With ωB97X-D3(BJ), we obtain for gaseous Hf(MeCp)2Me(OMe) (name: methoxo(methyl)bis(methylcyclopentadienyl)hafnium) a center-to-ligand d_min(Hf–C) of 2.266 Å, a longest centre–ligand distance r_max(Hf–C) of 2.546 Å, an internuclear separation R(Hf–O) of 1.948 Å, a smallest C-Hf-MeCp angle of 104 degrees, a largest C-Hf-MeCp angle of 105 degrees and a ∠C–Hf–O of 97 degrees.